Computed values

formula	symmetry	method	result
C20H40CoN4O12	P-1	r2SCAN+rVV10	mean Bader charge (N) -1.31 e; mean Bader charge (H) 0.18 e; mean Bader charge (Co) 1.47 e; mean Bader charge (C) 0.59 e; mean Bader charge (O) -1.26 e
Co3GaAl2	P4/mmm	r2SCAN meta-GGA	mean Bader charge (Co) -1.43 e; mean Bader charge (Ga) 0.26 e; mean Bader charge (Al) 2.02 e
AuGe(PO4)2	C2/m	r2SCAN meta-GGA	mean Bader charge (Au) 1.11 e; mean Bader charge (Ge) 2.70 e; mean Bader charge (P) 3.90 e; mean Bader charge (O) -1.45 e
SrCuGaSi2	I-4m2	r2SCAN meta-GGA	mean Bader charge (Sr) 1.36 e; mean Bader charge (Cu) -0.22 e; mean Bader charge (Ga) 0.04 e; mean Bader charge (Si) -0.59 e
Ba2IrPdGe	P4/nmm	r2SCAN meta-GGA	mean Bader charge (Ba) 1.17 e; mean Bader charge (Ir) -0.83 e; mean Bader charge (Pd) -1.38 e; mean Bader charge (Ge) -0.14 e
Ba2PtAuN	P4/mmm	r2SCAN+rVV10	mean Bader charge (Ba) 1.30 e; mean Bader charge (Pt) -0.27 e; mean Bader charge (Au) -1.08 e; mean Bader charge (N) -1.24 e
ordered MgIn0.5Al0.5	P4/mmm	r2SCAN meta-GGA	mean Bader charge (Mg) 1.46 e; mean Bader charge (In) -1.24 e; mean Bader charge (Al) -1.67 e
Zn4(C2O4)(PO4)2·2H2O	P21/c	r2SCAN+rVV10	mean Bader charge (Zn) 1.43 e; mean Bader charge (H) 0.65 e; mean Bader charge (C) 1.76 e; mean Bader charge (P) 3.86 e; mean Bader charge (O) -1.40 e
Sc2ZrAgO	P4/mmm	r2SCAN meta-GGA	mean Bader charge (Sc) 1.41 e; mean Bader charge (Zr) 1.19 e; mean Bader charge (Ag) -2.41 e; mean Bader charge (O) -1.61 e
Ni2Pt9Au	P4/mmm	r2SCAN meta-GGA	mean Bader charge (Ni) 0.57 e; mean Bader charge (Pt) -0.13 e; mean Bader charge (Au) 0.05 e
Fe5Co3	C2	r2SCAN meta-GGA	mean Bader charge (Fe) 0.13 e; mean Bader charge (Co) -0.22 e
Ba2MgAg3Bi4	P-4m2	r2SCAN+rVV10	mean Bader charge (Ba) 1.31 e; mean Bader charge (Mg) 1.50 e; mean Bader charge (Ag) -0.30 e; mean Bader charge (Bi) -0.80 e